Formula; Space group; Case; Functional; Formation enthalpy [eV]
BaAl4O7; #15; neutral O monovacancy (V(O)) (site 3 of 4), pure-element reservoirs, 48-atom supercell; HSE; 6.14